Computed values

DFT (r2SCAN) run on non-crystalline InGaZnO4, O atom (bonded to 1 Ga and 2 Zn; 3.93 Å from the defect) at interstitial H (charge -1; as H on metal; nearest metals Zn at 1.7 Å, Zn at 1.7 Å, Ga at 2.8 Å, Zn at 3.4 Å and Ga at 3.5 Å) (remark: not checked against measurements; a learned potential made the glass; usually not the lowest form at this charge; includes a lasting rearrangement of the glass; without the cell's charged background, about 0.2 eV higher per unit of positive charge; with the core hole its sign may differ) finished: initial-state O 1s binding energy relative to the average for oxygen in the defect-free film = -0.71 eV, initial-state chemical shift of the O 1s XPS binding energy from the same atom's defect-free value = -0.02 eV